When Ge (Fd-3m) with Te on 1.85% of the Ge sites (8.1×10²⁰ cm⁻³) (periodic array of neutral dopants, at the undoped r2SCAN lattice, no spin-orbit coupling, conduction band edge taken at L) is calculated with LAK on r²SCAN geometries (remark: the same calculation in HSE06 missed its lab check), the calculated E_g(charged) − E_g(neutral) for the undoped host with as many extra electrons in jellium is -0.015 eV.
When the ligand transfer F* + BCl3 → Cl* + BFCl2, which hands Cl to a top Al atom (originally bonded to 3 O and 3 F; already with 1 Cl in place of as many F) on fluorinated α-Al2O3(0001), with 15.3 F per nm² (1.37 nm² cell) is calculated with RPBE//r²SCAN+rVV10 (remark: not checked against measurements; a surface atom is also pulled from its site; the product has a lower form), the reaction energy from the separated reactants to the separated products is 1.13 eV and the reaction energy of the product desorption step is -0.82 eV.
We ran r²SCAN + transition-state theory with r²SCAN vibrations on a vacant Al site on the (112) surface of tetragonal D0_22 Al₃Hf with Al termination (most stable rearrangement of the surface atoms found with 1×1 periodicity) (remark: this method missed its lab check on pure metals' adatoms; its lowest form is Hf vacancy plus Hf on Al's site) and found that its log10[D_d (cm²/s)] across [11-1] at T = 300 °C is -10.1, its lg(δD) for surface mass transport, δD in cm³/s, T = 100 °C, across [11-1], stoichiometric crystal is -35.4, its lg(δD) for surface mass transport, δD in cm³/s, T = 300 °C, across [11-1], stoichiometric crystal is -26.4 and its lg(δD) for surface mass transport, δD in cm³/s, T = 400 °C, across [11-1], stoichiometric crystal is -24.0.
When the asymmetric 77° grain boundary (3 -1 0)/(1 1 0) in δ-Ni2Si is calculated with r²SCAN + Landauer transport (remark: this method missed its lab check on pure metals' clean boundaries; may depend on the cell's size; may not be converged), the area-specific resistance is 1.45 fΩ m², the average reflection probability R for electrons incident from the (3 -1 0) grain is 48.2 %, the average reflection probability R for electrons incident from the (1 1 0) grain is 50.4 % and the specific Landauer conductance (per unit area) is 0.3397 ×10¹⁵ S/m².
When a NH₂ adsorbate layer on the Al-terminated (110) surface of γ-TiAl (simulation cell of 1.37 nm² in the surface plane) is calculated with rev-vdW-DF2 (remark: not checked against measurements), the average formation energy per adsorbed species at 0.7 per square nanometre, relative to NH₃ and H₂ in the gas phase is -1.01 eV, the average formation energy per adsorbed species at 2.9 per square nanometre, relative to NH₃ and H₂ in the gas phase is -0.91 eV, the average formation energy per adsorbed species at 4.4 per square nanometre, relative to NH₃ and H₂ in the gas phase is -0.86 eV and the average formation energy per adsorbed species at 10.2 per square nanometre, relative to NH₃ and H₂ in the gas phase is -0.70 eV.
When the gas-phase reaction ZnCl(O2CH) → ZnCl + O2CH is calculated with a collision-limit estimate on ωB97M-V//PBE0-D3(BJ) (remark: not checked against measurements), the upper-limit estimate of log10(k_∞ / s⁻¹) at T = 200 °C is -29.1, the upper-limit estimate of log10(k_∞ / s⁻¹) at T = 300 °C is -20.8 and the upper-limit estimate of log10(k_∞ / s⁻¹) at T = 400 °C is -14.9.
When the BH₂N(CH₃)₂ adsorbate on Mo(110) is calculated with rev-vdW-DF2 (remark: this method missed its lab check), the adsorbate binding energy (negative = attractive) is -2.50 eV and the ΔE_f [BH₃(g)/NH₃(g)/CH₄(g)/H₂(g) reference] is -2.29 eV.
We ran rev-vdW-DF2//r²SCAN+rVV10 on the removal of one surface atom as MgCl2(g) on initially bare MgO(100), after replacing 5.7 O per nm² by 2 Cl each (1.41 nm² cell) (remark: not checked against measurements; a rebuilt layer, which a real surface needn't reach; an upper bound) and found that its minimum removal energy over the sites sampled, any ligands coming from the surface is 2.93 eV.